Simulation summary

reaction Ru(dmbd)(CO)3(g) + 6 Al(CH3)3(g) → RuAl6(s) + dmbd(g) + 3 CO(g) + 18 CH3(g), dmbd: 2,3-dimethylbutadiene by r2SCAN+rVV10//rev-vdW-DF2 (remark: this method missed its lab check, putting depositions too far uphill) -> reaction energy without zero-point or thermal corrections 29.85 eV, Gibbs reaction energy at 200 °C, all gases at 1 bar each 18.62 eV, Gibbs reaction energy at 300 °C, all gases at 1 bar each 16.63 eV, Gibbs reaction energy at 400 °C, all gases at 1 bar each 14.67 eV
C substituting for Cl in free-standing monolayer BiOCl by r2SCAN+rVV10 (remark: the same atoms are lower as another defect; not checked against measurements) -> formation energy when neutral (from graphite and Cl2 gas) 8.09 eV
fluorinated α-phase Al₂O₃(0001) with 15.3 F per square nanometre, ligand transfer F* + Si(CH3)4 → CH3* + SiF(CH3)3, which hands CH3 to a top Al atom (originally bonded to 3 O and 3 F), 1.37 nm² cell by HSE06-D3(BJ)//r2SCAN+rVV10 (remark: not checked against measurements; a surface atom is also pulled from its site) -> reaction energy with products still adsorbed, relative to the separated reactants 1.72 eV
a shorted capacitor of wurtzite Zn0.67Mg0.33O (0001) between N-ended TiN(111) electrodes, 8 cation planes thick, ordered alloy with zigzag chains of the rarer cation, rock-salt TiN strained to fit the film, abrupt single-domain model, at the interface that the polarization points away from by r2SCAN+rVV10 (remark: not checked against measurements; the electrode is strained by up to 6.1%; an electrode reconstructed) -> distance along the interface normal from the film's last cations to the 1st electrode layer 3.07 angstrom, first-layer buckling of the electrode 0.41 angstrom, areal Bader charge density of the nearer half of the electrode 3.29 e/nm², mean Bader charge q_Bader of the film's outermost O -1.36 e, signed distance from the film's outermost cation plane to its outermost oxygen atom (outward positive) 0.65 angstrom